Calculated properties

PBE+D3(BJ) predicts that Cd1 Sb1 Te3 in C2/m, No. 12 (remark: doubtful) has a density of states within about 0.2 eV of the Fermi level of 0.200 states/eV per atom.
DFT-r2SCAN gives ZrN (zirconium mononitride) in P6₃/mmc, No. 194 (+1% strain along the [0001] axis, no transverse cell relaxation) a density of states within about 0.2 eV of the Fermi level of 0.279 states/eV per atom, an energy relative to the unstrained cell of 1.981 meV/atom and a uniaxial stress, positive in tension of 5.386 GPa.
DFT-PBEsol gives ordered In₀.₇₅Al₀.₂₅Sb₀.₇₅As₀.₂₅ in Pmmm, No. 47 (-0.8% [100] uniaxial strain) a density of states within about 0.2 eV of the Fermi level of 0.484 states/eV per atom.
rVV10 gives the Zr-Ag compound ZrAg in R-3m, No. 166 a density of states within about 0.2 eV of the Fermi level of 1.146 states/eV per atom, a mean Fermi velocity of 3.788 10⁵ m/s and an energy relative to the P4/nmm structure of 220.4 meV/atom.
DFT-PBEsol gives silver palladium manganese arsenide (AgPdMn₂As₂) in P-4m2, No. 115 (remark: not the ground state) a density of states within about 0.2 eV of the Fermi level of 0.610 states/eV per atom, a spin polarisation near the Fermi level of -37.20 % and a largest spin moment on one atom of 3.748 μB.
optB88-vdW predicts that the Fe-Ru compound Fe₇Ru in P-6m2, No. 187 (external pressure of 16 GPa) has a density of states within about 0.2 eV of the Fermi level of 1.101 states/eV per atom.
rSCAN predicts that PdIn in Pm-3m has a density of states within about 0.2 eV of the Fermi level of 0.320 states/eV per atom and a mean Fermi velocity of 11.35 10⁵ m/s.
DFT-PBEsol gives the Co-Pt-Cu compound CoPt₃Cu₂ in P3m1, No. 156 (biaxially strained by -1.5% in the (11-20) plane) a density of states within about 0.2 eV of the Fermi level of 0.740 states/eV per atom, a spin polarisation near the Fermi level of -39.68 %, a largest spin moment on one atom of 1.813 μB, an energy relative to the unstrained cell of 8.089 meV/atom and a mean in-plane stress, positive in tension of -6.322 GPa.
DFT (LDA) predicts that ordered Zr₀.₄Ti₀.₆N in R-3m, No. 166 (+3% shear deformation between [0001] and [1-100]) has a density of states within about 0.2 eV of the Fermi level of 0.375 states/eV per atom, an energy relative to the unstrained cell of 6.416 meV/atom and a shear stress of 6.809 GPa.
DFT-r2SCAN predicts that the Au-Cu-In compound AuCu₄In₃ in P-6m2, No. 187 (external pressure of 5 GPa) (remark: doubtful) has a density of states within about 0.2 eV of the Fermi level of 0.350 states/eV per atom.
PW91 gives hafnium molybdenum nitride (HfMoN₂) in P-3m1, No. 164 ((10-10) biaxial strain, ε_∥ = -3%, ε_⊥ = 0) a density of states within about 0.2 eV of the Fermi level of 0.284 states/eV per atom.
rev-vdW-DF2 predicts that Ga4N3Bi in P-4m2 has a density of states within about 0.2 eV of the Fermi level of 0.270 states/eV per atom.
DFT (LDA) gives InScAsI in P-6m2 a density of states within about 0.2 eV of the Fermi level of 0.410 states/eV per atom.
DFT (LDA) gives ordered W₀.₅Mo₀.₅N in P3m1, No. 156 a density of states within about 0.2 eV of the Fermi level of 0.616 states/eV per atom.
DFT-PBEsol gives a 2D sheet of S2 Se2 Sn1 Ti1 a density of states within about 0.2 eV of the Fermi level of 0.209 states/eV per atom.
vdW-DF-cx gives the Ir-Ru compound IrRu₃ in Cmmm, No. 65 (external pressure of 4 GPa) a density of states within about 0.2 eV of the Fermi level of 1.541 states/eV per atom, a mean Fermi velocity of 4.054 10⁵ m/s, a spin polarisation near the Fermi level of -5.09 % and a largest spin moment on one atom of 0.587 μB.
DFT-PBE gives Cl2 Cs1 I1 Ti1 in P4/mmm, No. 123 (-2.25% strain along the [100] axis, no transverse cell relaxation) a density of states within about 0.2 eV of the Fermi level of 0.669 states/eV per atom, a spin polarisation near the Fermi level of 100 % and a largest spin moment on one atom of 1.438 μB.
rev-vdW-DF2 gives ordered VSe₀.₅Te₁.₅ in P3m1, No. 156 a density of states within about 0.2 eV of the Fermi level of 0.478 states/eV per atom, a spin polarisation near the Fermi level of -26.56 % and a largest spin moment on one atom of 0.866 μB.
DFT (LDA) predicts that WC-type NbN in P-6m2 (at 2.5 GPa) has a density of states within about 0.2 eV of the Fermi level of 0.123 states/eV per atom.
DFT-PBE predicts that the Mo-Ru compound MoRu₃ in P-6m2, No. 187 (+3% strain along the [11-20] axis, no transverse cell relaxation) has a density of states within about 0.2 eV of the Fermi level of 1.005 states/eV per atom, a mean Fermi velocity of 4.484 10⁵ m/s and a uniaxial stress, positive in tension of 12.42 GPa.
GFN1-xTB (tight binding) gives ordered Si₀.₅Ge₀.₅ in P6₃/mmc, No. 194 a density of states within about 0.2 eV of the Fermi level of 0.494 states/eV per atom, a mean Fermi velocity of 6.309 10⁵ m/s and an energy relative to the Imm2 structure of 379.8 meV/atom.
DFT-PBEsol predicts that CaHgBr3 in R3c has a density of states within about 0.2 eV of the Fermi level of 0.471 states/eV per atom.
DFT-PBEsol predicts that ZrCuSiAs in P4/nmm has a density of states within about 0.2 eV of the Fermi level of 0.179 states/eV per atom.
DFT-PBE predicts that ordered Ge₀.₅Si₂Sn₀.₅C₂ in Imm2, No. 44 (biaxially strained by +1.5% in the (001) plane) (remark: doubtful: the k-mesh, or the interpolation on it, may be too coarse) has a density of states within about 0.2 eV of the Fermi level of 0.135 states/eV per atom.
DFT-PBEsol predicts that the Mg-Li compound MgLi in Pm-3m, No. 221 (fixed MgAg cell) has a density of states within about 0.2 eV of the Fermi level of 0.393 states/eV per atom, a mean Fermi velocity of 9.278 10⁵ m/s, a shear modulus (Hill average) of 22.60 GPa, a Young's modulus (Hill average) of 57.00 GPa, an elastic constant C11 of 55.03 GPa and an elastic constant C12 of 32.14 GPa.
SCAN predicts that C15 CaAl₂ in Fd-3m, No. 227 has a density of states within about 0.2 eV of the Fermi level of 0.429 states/eV per atom.
DFT-r2SCAN predicts that Sr2Zr2TeSe5 in Amm2 (remark: doubtful) has a density of states within about 0.2 eV of the Fermi level of 0.108 states/eV per atom.
PW91 gives the Ta-W compound Ta₂W₃ in C2/m, No. 12 a density of states within about 0.2 eV of the Fermi level of 0.500 states/eV per atom.
DFT (LDA) gives TaW2CN2 in P3m1 a density of states within about 0.2 eV of the Fermi level of 0.335 states/eV per atom.
vdW-DF predicts that Mn6GaSn in P-6m2 (spins ferromagnetic) has a density of states within about 0.2 eV of the Fermi level of 1.345 states/eV per atom, a spin polarisation near the Fermi level of 39.73 % and a largest spin moment on one atom of 1.587 μB.
rev-vdW-DF2 predicts that tin platinum selenide (SnPt₂Se₆) in P-3m1, No. 164 has a density of states within about 0.2 eV of the Fermi level of 0.164 states/eV per atom.
DFT-PBEsol gives manganese cobalt gallium nitride (Mn₃Co₃Ga₂N₂) in Pmmm, No. 47 (biaxially strained by -2% in the (100) plane) a density of states within about 0.2 eV of the Fermi level of 0.809 states/eV per atom, a spin polarisation near the Fermi level of -0.34 %, a largest spin moment on one atom of 1.069 μB, an energy relative to the unstrained cell of 13.47 meV/atom and a mean in-plane stress, positive in tension of -11.41 GPa.